Simulation summary

Q: What does DFT (r2SCAN) give for a complex of a Ti dopant on a Si site and a B dopant on a Si site in beta-silicon nitride (most stable configuration of each charge state) (remark: the pair may not be bound; the supercell may bias an open shell's anisotropy; not checked against measurements)?
A: The change in formation energy per unit tensile biaxial strain in the (001) plane for charge state -2 with the Fermi level at the valence band maximum is 2 meV/%, the rate of change of the formation energy with uniaxial-stress tensile strain along [100], q = -2, Fermi energy at the valence band edge, lowest value over orientations is -61 meV/% and the max. dE_f/dε over orientations (uniaxial stress ∥ [100], tensile ε > 0, q = -2, E_F = E_VBM) is 44 meV/%.

Q: What does DD-r2SCAN give for Hf on Al's site next to interstitial H in theta-Al2O3 (C2/m) (in its lowest form at each charge) (remark: the supercell may bias an open shell's anisotropy; not checked against measurements)?
A: The change in formation energy per unit tensile biaxial strain in the (001) plane for charge state -1 with the Fermi level at the valence band maximum is -287 meV/% and the dE^f/dε under [100] uniaxial tension, charge state -1, E_F = E_V is -60 meV/%.

Q: What does DD-r2SCAN give for Al on Ge's site next to Ga on Ge's site in rutile GeO2 (P42/mnm) (in its lowest form at each charge) (remark: the supercell may bias an open shell's anisotropy; not checked against measurements)?
A: The change in formation energy per unit tensile biaxial strain in the (001) plane for charge state -1 with the Fermi level at the valence band maximum is -69 meV/% and the dE^f/dε under [100] uniaxial tension, charge state -1, E_F = E_V is -18 meV/%.

Task: estimate the DFT (r2SCAN) result for Fe on Ga's site next to Sn on Ga's site in β-Ga2O3 (C2/m) (in its lowest form at each charge) (remark: the supercell may bias an open shell's anisotropy; not checked against measurements).
Answer: formation energy sensitivity to equibiaxial tensile strain in the (001) plane for the defect with charge 0, ∂E_form/∂ε -190 meV/% and formation energy change per unit tensile strain under [100] uniaxial stress, defect charge 0 -30 meV/%

Task: estimate the DFT (r2SCAN) result for Nb on Hf's site in monoclinic HfO2 (P21/c) (in its lowest form at each charge) (remark: the supercell may bias an open shell's anisotropy; not checked against measurements).
Answer: change in formation energy per unit tensile biaxial strain in the (001) plane for charge state -1 with the Fermi level at the valence band maximum -54 meV/% and dE^f/dε under [100] uniaxial tension, charge state -1, E_F = E_V -61 meV/%

Q: What does DD-r2SCAN give for a complex of a B dopant on a Mg site and an Al dopant on a Mg site in magnesium oxide (Fm-3m) (most stable configuration of each charge state) (remark: the supercell may bias an open shell's anisotropy; not checked against measurements)?
A: The (dE_f/dε_∥)_min over orientations, (001) biaxial strain, tension positive, q = +1, E_F = E_VBM is 32 meV/%, the maximum dE_f/dε over defect orientations for biaxial tensile strain in the (001) plane, q = +1, E_F at the VBM is 52 meV/%, the rate of change of the formation energy with uniaxial-stress tensile strain along [110], q = +1, Fermi energy at the valence band edge, lowest value over orientations is -30 meV/% and the max. dE_f/dε over orientations (uniaxial stress ∥ [110], tensile ε > 0, q = +1, E_F = E_VBM) is 79 meV/%.

Task: estimate the hybrid DFT (HSE06) result for a complex of a H interstitial and a Ti dopant on a Hf site in hafnium silicate (I41/amd) (most stable configuration of each charge state) (remark: the supercell may bias an open shell's anisotropy; not checked against measurements).
Answer: formation energy sensitivity to equibiaxial tensile strain in the (001) plane for the defect with charge 0, ∂E_form/∂ε -13 meV/%, strain sensitivity of the defect formation energy under [100] uniaxial tensile stress, signed minimum over orientations (q = 0) -31 meV/% and strain derivative of the defect formation energy for uniaxial stress along [100] (tensile strain positive), charge state 0, maximum over defect orientations 18 meV/%

Q: What does hybrid DFT (HSE06) give for a complex of a Li interstitial and a N dopant on an O site in alpha-quartz silica (P3221) (most stable configuration of each charge state) (remark: the supercell may bias an open shell's anisotropy; not checked against measurements)?
A: The change in formation energy per unit tensile biaxial strain in the (001) plane for charge state +1 with the Fermi level at the valence band maximum is -32 meV/%, the rate of change of the formation energy with uniaxial-stress tensile strain along [100], q = +1, Fermi energy at the valence band edge, lowest value over orientations is -26 meV/% and the max. dE_f/dε over orientations (uniaxial stress ∥ [100], tensile ε > 0, q = +1, E_F = E_VBM) is -8 meV/%.

Q: What does DD-r2SCAN give for a complex of a Mo dopant on an In site and a Ga dopant on an In site in bixbyite indium oxide (Ia-3) (most stable configuration of each charge state) (remark: the supercell may bias an open shell's anisotropy; not checked against measurements)?
A: The (dE_f/dε_∥)_min over orientations, (001) biaxial strain, tension positive, q = +2, E_F = E_VBM is 100 meV/%, the maximum dE_f/dε over defect orientations for biaxial tensile strain in the (001) plane, q = +2, E_F at the VBM is 141 meV/%, the rate of change of the formation energy with uniaxial-stress tensile strain along [110], q = +2, Fermi energy at the valence band edge, lowest value over orientations is 16 meV/% and the max. dE_f/dε over orientations (uniaxial stress ∥ [110], tensile ε > 0, q = +2, E_F = E_VBM) is 60 meV/%.

Q: What does hybrid DFT (HSE06) give for a Mo dopant on a Sn site in rutile tin dioxide (P42/mnm) (most stable configuration of each charge state) (remark: the supercell may bias an open shell's anisotropy; not checked against measurements)?
A: The formation energy sensitivity to equibiaxial tensile strain in the (001) plane for the defect with charge 0, ∂E_form/∂ε is 42 meV/% and the formation energy change per unit tensile strain under [100] uniaxial stress, defect charge 0 is 9 meV/%.

Q: What does DD-r2SCAN give for a complex of a H interstitial and a N dopant on an O site in bixbyite scandium oxide (most stable configuration of each charge state) (remark: the pair may not be bound; the supercell may bias an open shell's anisotropy; not checked against measurements)?
A: The (dE_f/dε_∥)_min over orientations, (001) biaxial strain, tension positive, q = +3, E_F = E_VBM is -212 meV/%, the maximum dE_f/dε over defect orientations for biaxial tensile strain in the (001) plane, q = +3, E_F at the VBM is -19 meV/%, the rate of change of the formation energy with uniaxial-stress tensile strain along [110], q = +3, Fermi energy at the valence band edge, lowest value over orientations is -103 meV/% and the max. dE_f/dε over orientations (uniaxial stress ∥ [110], tensile ε > 0, q = +3, E_F = E_VBM) is 22 meV/%.

Q: What does hybrid DFT (HSE06) give for a complex of an Y dopant on a Zr site and a P dopant on a Si site in zircon (ZrSiO4) (most stable configuration of each charge state) (remark: the supercell may bias an open shell's anisotropy; not checked against measurements)?
A: The change in formation energy per unit tensile biaxial strain in the (001) plane for charge state +1 with the Fermi level at the valence band maximum is -201 meV/%, the rate of change of the formation energy with uniaxial-stress tensile strain along [100], q = +1, Fermi energy at the valence band edge, lowest value over orientations is -113 meV/% and the max. dE_f/dε over orientations (uniaxial stress ∥ [100], tensile ε > 0, q = +1, E_F = E_VBM) is -80 meV/%.

Task: estimate the HSEsol result for a complex of an Y dopant on a Zr site and a Ta dopant on a Zr site in monoclinic zirconia (most stable configuration of each charge state) (remark: the supercell may bias an open shell's anisotropy; not checked against measurements).
Answer: change in formation energy per unit tensile biaxial strain in the (001) plane for charge state -1 with the Fermi level at the valence band maximum -88 meV/% and dE^f/dε under [100] uniaxial tension, charge state -1, E_F = E_V -73 meV/%

Q: What does DD-r2SCAN give for a complex of interstitial O and a Zr dopant on an Y site in cubic yttrium oxide (Ia-3) (most stable configuration of each charge state) (remark: the supercell may bias an open shell's anisotropy; unreliable, as a carrier is only weakly bound; not checked against measurements)?
A: The (dE_f/dε_∥)_min over orientations, (001) biaxial strain, tension positive, q = -2, E_F = E_VBM is -47 meV/%, the maximum dE_f/dε over defect orientations for biaxial tensile strain in the (001) plane, q = -2, E_F at the VBM is -36 meV/%, the rate of change of the formation energy with uniaxial-stress tensile strain along [110], q = -2, Fermi energy at the valence band edge, lowest value over orientations is -45 meV/% and the max. dE_f/dε over orientations (uniaxial stress ∥ [110], tensile ε > 0, q = -2, E_F = E_VBM) is 15 meV/%.

Task: estimate the hybrid DFT (HSE06) result for a complex of an O-site vacancy and a Mg dopant on an Al site in rhombohedral lanthanum aluminate (most stable configuration of each charge state) (remark: rough, as the host's stress is far from linear; the supercell may bias an open shell's anisotropy; not checked against measurements).
Answer: formation energy sensitivity to equibiaxial tensile strain in the (001) plane for the defect with charge 0, ∂E_form/∂ε -98 meV/%, strain sensitivity of the defect formation energy under [100] uniaxial tensile stress, signed minimum over orientations (q = 0) -58 meV/% and strain derivative of the defect formation energy for uniaxial stress along [100] (tensile strain positive), charge state 0, maximum over defect orientations -1 meV/%